Simulation summary

| Compound | Case | Functional | Remark | Result |
|---|---|---|---|---|
| OH-terminated α-cristobalite SiO2(101) with 4.9 OH nm⁻² as single silanols | reaction In-O-H* + TiCl4 → In-O-TiCl3* + HCl (next cycle's ligand exchange; following O-H* + InMe3 → O-InMe2* + CH4 and then O-InMe2* + H2O → O-InMe(OH)* + CH4 and then O-InMe(OH)* + H2O → O-In(OH)2* + CH4; the grafted In is bonded to one O and one OH of the surface), 1.63 nm² cell | rev-vdW-DF2//r2SCAN+rVV10 | not checked against measurements; the starting surface has a lower form | initial-state adsorption energy ΔE_ads (negative if energetically favourable) -1.32 eV; E_rxn at the preferred site among those considered (non-interacting reactants to non-interacting products) -0.43 eV |
| clean Co(0001) surface | N atom (bonded to N and O, and to Co of the surface) of intact adsorbed N2O, coverage 1.19 per nm² | r2SCAN ΔSCF on r2SCAN+rVV10 geometries | at best metastable, as a reacted form is lower | binding energy of the N 1s photoemission line (zero at the Fermi level, calibrated using one measured line) 399.18 eV |